crystal; symmetry; method; result
Sr5Ti2N6; P-1; r2SCAN; VB1–VB2 splitting 0.08 eV
AgPu2S4; Fd-3m; r2SCAN+rVV10; heat of formation -1.51 eV atom⁻¹
Ba2RhPd3In4; P-4m2; r2SCAN; "450 nm reflectance 48 %; 550 nm reflectance 61 %; 633 nm reflectance 63 %; 650 nm reflectance 64 %"
YSc3Zn8; P3m1; r2SCAN; "average partial charge on yttrium by Bader partitioning 1.49 e; average partial charge on scandium by Bader partitioning 1.43 e; average partial charge on zinc by Bader partitioning -0.72 e"